Calculated properties

triclinic GdBi17Te17Se18S (11-2) (P1) was studied in r²SCAN+rVV10, where its surface energy per unit area equals 0.35 J m⁻².
orthorhombic SrLaSiO3N (111) (Pnma) was studied in r2SCAN, where its surface energy per unit area equals 1.19 J m⁻².